Calculated properties

the gas-phase protolysis ZrCl4 + HN(CH3)2 → Zr(N(CH3)2)Cl3 + HCl
functional: PBE0-D3(BJ)//ωB97X-D3(BJ)
remark: the same calculation in ωB97M-V missed its lab check on transition metals' reaction enthalpies
ΔrH(298 K): 58.0 kJ/mol

SiF4 + GeH4 → SiHF3 + GeH3F (gas-phase ligand exchange)
functional: PBE0-D3(BJ)//ωB97X-D3(BJ)
remark: not checked against measurements
ΔrH(298 K): 88.8 kJ/mol

gas-phase abstraction Ti(CH3)2Cp2 + O → Ti(CH2)(CH3)Cp2 + OH
functional: r2SCAN-D4//ωB97X-D3(BJ)
remark: the same calculation in ωB97M-V missed its lab check on transition metals' reaction enthalpies
ΔrH(298 K): -49.8 kJ/mol

reaction ReF6(g) + SiHCl3(g) → Re(SiCl3)F5(g) + HF(g)
functional: r2SCAN-D4//ωB97X-D3(BJ)
remark: not checked against measurements; strong spin-orbit coupling is left out
ΔrH(298 K): 84.9 kJ/mol

the gas-phase protolysis RhClI2 + HI → RhI3 + HCl
functional: CCSD(T)//ωB97X-D3(BJ)
remark: the same calculation in ωB97M-V missed its lab check on transition metals' reaction enthalpies; a ground state's spin is unsure
ΔrH(298 K): -62.8 kJ/mol

the gas-phase protolysis BCl3 + HBr → BBrCl2 + HCl
functional: CCSD(T)//ωB97X-D3(BJ)
ΔrH(298 K): 9.0 kJ/mol

protonolysis reaction Al(C2H5)2(OH)(g) + H2O(g) → Al(C2H5)(OH)2(g) + C2H6(g)
functional: PW6B95-D3(BJ)//ωB97X-D3(BJ)
ΔrH(298 K): -151.8 kJ/mol

RhF6 + Al(C2H5)3 → Rh(C2H5)F5 + Al(C2H5)2F (gas-phase ligand exchange)
functional: ωB97M-V//ωB97X-D3(BJ)
remark: not checked against measurements; a species has a lower, rearranged form; a species is a high-lying quartet, not what would really form
ΔrH(298 K): -352.2 kJ/mol
reaction Gibbs free energy (T = 100 °C, p = 1 bar): -369.6 kJ/mol
reaction Gibbs free energy (T = 200 °C, p = 1 bar): -374.3 kJ/mol
reaction Gibbs free energy (T = 300 °C, p = 1 bar): -379.2 kJ/mol
reaction Gibbs free energy (T = 400 °C, p = 1 bar): -384.1 kJ/mol

protonolysis reaction AlFI2(g) + HI(g) → AlI3(g) + HF(g)
functional: r2SCAN-D4//ωB97X-D3(BJ)
ΔrH(298 K): 38.0 kJ/mol

NbI5 + SiH2Cl2 → NbHI4 + SiHCl2I (gas-phase ligand exchange)
functional: CCSD(T)//ωB97X-D3(BJ)
remark: not checked against measurements
ΔrH(298 K): 12.0 kJ/mol

the gas-phase insertion MoHCp(CO)3 + SiCl2 → Mo(SiHCl2)Cp(CO)3
functional: ωB97M-V//ωB97X-D3(BJ)
remark: this method missed its lab check on transition metals' reaction enthalpies
ΔrH(298 K): -192.4 kJ/mol
reaction Gibbs free energy (T = 100 °C, p = 1 bar): -122.1 kJ/mol
reaction Gibbs free energy (T = 200 °C, p = 1 bar): -102.6 kJ/mol
reaction Gibbs free energy (T = 300 °C, p = 1 bar): -83.2 kJ/mol
reaction Gibbs free energy (T = 400 °C, p = 1 bar): -63.8 kJ/mol

gas-phase ligand exchange Ni(acac)2 + Al(CH3)3 → Ni(acac)(CH3) + Al(acac)(CH3)2, acac: acetylacetonate
functional: ωB97M-V//ωB97X-D3(BJ)
remark: not checked against measurements; a ground state's spin is unsure
ΔrH(298 K): -69.7 kJ/mol
reaction Gibbs free energy (T = 100 °C, p = 1 bar): -70.8 kJ/mol
reaction Gibbs free energy (T = 200 °C, p = 1 bar): -71.8 kJ/mol
reaction Gibbs free energy (T = 300 °C, p = 1 bar): -72.9 kJ/mol
reaction Gibbs free energy (T = 400 °C, p = 1 bar): -74.1 kJ/mol

gas-phase protolysis MoCp2Cl2 + N2H4 → Mo(NH2NH)Cp2Cl + HCl
functional: PBE0-D3(BJ)//ωB97X-D3(BJ)
remark: the same calculation in ωB97M-V missed its lab check on transition metals' reaction enthalpies
ΔrH(298 K): 71.4 kJ/mol

the gas-phase protolysis InCl3 + HBr → InBrCl2 + HCl
functional: PBE0-D3(BJ)//ωB97X-D3(BJ)
ΔrH(298 K): -20.0 kJ/mol

protonolysis reaction Al(CH3)2I(g) + HI(g) → Al(CH3)I2(g) + CH4(g)
functional: PW6B95-D3(BJ)//ωB97X-D3(BJ)
ΔrH(298 K): -149.2 kJ/mol

protonolysis reaction ZrCl4(g) + PH3(g) → Zr(PH2)Cl3(g) + HCl(g)
functional: PW6B95-D3(BJ)//ωB97X-D3(BJ)
remark: the same calculation in ωB97M-V missed its lab check on transition metals' reaction enthalpies
ΔrH(298 K): 140.4 kJ/mol

GeCl2(CH3)2 + Al(CH3)3 → GeCl(CH3)3 + Al(CH3)2Cl (gas-phase ligand exchange)
functional: CCSD(T)//ωB97X-D3(BJ)
remark: not checked against measurements
ΔrH(298 K): -88.4 kJ/mol

gas-phase reaction between RhH(CO)4 and NH2 yielding Rh(CO)4 and NH3 by abstraction
functional: PW6B95-D3(BJ)//ωB97X-D3(BJ)
remark: the same calculation in ωB97M-V missed its lab check on transition metals' reaction enthalpies
ΔrH(298 K): -171.4 kJ/mol

gas-phase oxidative addition NbCp(CO)3 + SiH2Cl2 → NbH(SiHCl2)Cp(CO)3
functional: PW6B95-D3(BJ)//ωB97X-D3(BJ)
remark: the same calculation in ωB97M-V missed its lab check on transition metals' reaction enthalpies
ΔrH(298 K): -131.8 kJ/mol

protonolysis reaction WBr5(g) + PH3(g) → W(PH2)Br4(g) + HBr(g)
functional: r2SCAN-D4//ωB97X-D3(BJ)
remark: the same calculation in ωB97M-V missed its lab check on transition metals' reaction enthalpies; strong spin-orbit coupling is left out
ΔrH(298 K): 32.1 kJ/mol

HfI4 + GeH4 → HfHI3 + GeH3I (gas-phase ligand exchange)
functional: CCSD(T)//ωB97X-D3(BJ)
remark: not checked against measurements
ΔrH(298 K): 122.3 kJ/mol

protonolysis reaction Rh(CH2CHCH2)(CO)2(g) + CH3SH(g) → Rh(CH3S)(CO)2(g) + CH3CHCH2(g)
functional: CCSD(T)//ωB97X-D3(BJ)
remark: the same calculation in ωB97M-V missed its lab check on transition metals' reaction enthalpies
ΔrH(298 K): 33.3 kJ/mol

HfCl4 + GeH4 → HfHCl3 + GeH3Cl (gas-phase ligand exchange)
functional: PW6B95-D3(BJ)//ωB97X-D3(BJ)
remark: not checked against measurements
ΔrH(298 K): 133.2 kJ/mol

protonolysis reaction BBr3(g) + CH3SH(g) → BBr2SCH3(g) + HBr(g)
functional: r2SCAN-D4//ωB97X-D3(BJ)
ΔrH(298 K): -22.9 kJ/mol